Calculated properties

At the GGA-PBE level, L12 PtFe3 (space group Pm-3m) shows a lowest optical phonon at the zone centre (negative if imaginary) of 127.2 cm⁻¹.
At the PBE+D3(BJ) level, monoclinic Al2PCl2Br (space group P2/m, monoclinic) (+3% [001]/[010] shear strain) (remark: doubtful: the cell may not be fully relaxed) shows a lowest optical phonon at the zone centre (negative if imaginary) of 15.90 cm⁻¹.